Compound	Symmetry	Case	Theory	Remark	Result
a-Ga-Zn-O (cation ratio Ga:Zn = 5:1)	-	metal atom (of those within 4 Å) whose 1s level changes most at an O vacancy (charge +2)	LAK ΔSCF on r2SCAN geometries	not checked against measurements; a learned potential made the glass; without the cell's charged background, about 0.2 eV higher per unit of positive charge; most sites include a lasting rearrangement of the glass	core-level Zn 2p binding-energy shift (relative to its element's mean in the defect-free film, mean over 7 sites where that is Zn) 0.42 eV; core-level Zn 2p binding-energy shift (relative to its element's mean in the defect-free film, lowest of 7 sites where that is Zn) -0.25 eV; core-level Zn 2p binding-energy shift (relative to its element's mean in the defect-free film, highest of 7 sites where that is Zn) 0.87 eV
w-indium nitride	-	Pt$_\text{In}$ defect	HSE	-	distance from the Pt atom to its nearest neighbour, N (charge +3) 1.94 Å; displacement of the Pt atom from the lattice site (charge +3) 0.03 Å; distance from the Pt atom to its nearest neighbour, N (charge +2) 1.98 Å; displacement of the Pt atom from the lattice site (charge +2) 0.04 Å; distance from the Pt atom to its nearest neighbour, N (charge +1) 2.04 Å; displacement of the Pt atom from the lattice site (charge +1) 0.04 Å
Nb$_4$N$_3$	No. 139	bound B–vacancy pair, with the vacancy on the Nb site,, the lowest of the inequivalent Nb sites, B next to 5 Nb, including the vacancy's formation, B taken from α-rhombohedral B, removed Nb referred to the pure element	r2SCAN+rVV10 on rescaled r2SCAN geometries	not checked against measurements; a site further from the vacancy may bind it more	solution energy (without zero-point energy) 1.00 eV
clean, fully strained Ge$_{0.875}$Sn$_{0.125}$(001)-2×1, lattice-matched in plane to Ge (strain −1.9%)	-	reaction SiH3CH3(g) → SiH2CH3* + H* (dissociative adsorption) at the two atoms of one dimer (bare Ge and bare Ge), 2.56 nm² surface cell	transition-state theory on RPBE//r2SCAN+rVV10	r2SCAN+rVV10 missed its lab check on barriers; a lower path may exist; one random arrangement of the alloy	log10 of the rate of crossing the barrier in s⁻¹ (from the gas at 1 Torr, per free site, 300 °C) -6.2; log10 of the rate of crossing the barrier in s⁻¹ (from the gas at 1 Torr, per free site, 400 °C) -5.0; log10 of the rate of crossing the barrier in s⁻¹ (from the gas at 1 Torr, per free site, 500 °C) -4.0
Pt(111) slab with a p(2×2) array of O adatoms in threefold fcc positions (¼ monolayer)	-	surface Pt atom (bonded to O and 9 Pt, and to C of the adsorbate; 0.9 Å below the adsorbate-free surface's top heavy atom) beside the adsorbed product of the step Ru(dmbd)(CO)3 → C9H9O3Ru* + H* (Ru(dmbd)(CO)3 dissociates at a C-H bond of one of the diene's methyls; dmbd = 2,3-dimethylbutadiene), adsorbed at a surface density of 0.94 × 10¹⁴ per cm²	r2SCAN on r2SCAN+rVV10 geometries	the program warned about the relaxation's electronic state; the product may have lower forms	Bader charge of Pt (ground state) 0.23 e; Bader charge of Pt (with the core hole, counting its charge) 0.25 e
oxygen vacancy (V_O) close to the interface between amorphous La$_2$O$_3$ and amorphous SiO$_2$	-	0.3 Å from interface 1 in a-SiO$_2$, coordinated by 2 La and 1 Si	TASK	one site in one model; shallow levels aren't counted	stable charge with the Fermi level at the VBM of amorphous La2O3 2 e; stable charge with the Fermi level at the CBM of amorphous La2O3 0.00 e
ZrO$_2$:(Y,V) in the polar Pca2₁ phase, on 3.12% and 3.12% of cation sites respectively	-	all stresses relaxed to zero, one SQS model Zr$_{30}$YVO$_{64}$, homogeneous (not domain-wall) switching with polar and spacer layers swapped	DFT-LDA	not checked against measurements	switching barrier 23.8 meV per formula unit; energy of the reversed state relative to the start, with the dopants left in place -1.2 meV per formula unit; spontaneous polarization (half the charge switched along c) 52.4 μC/cm²
orthorhombic antipolar Hf$_{0.5}$Zr$_{0.5}$O$_2$ (space group No. 61, Pbca) containing scandium on 12.5% of its cation sites and charge-balancing oxygen vacancies on 3.12% of its O sites	-	Hf$_{14}$Zr$_{14}$Sc$_4$O$_{62}$ SQS supercell, one configuration, matched to the polar phase's (111) plane at 0% biaxial strain, own lowest-energy orientation	DFT-LDA	not checked against measurements	shortest edge of the pseudocubic cell 4.969 Å; middle edge of the pseudocubic cell 5.041 Å; longest edge of the pseudocubic cell 5.159 Å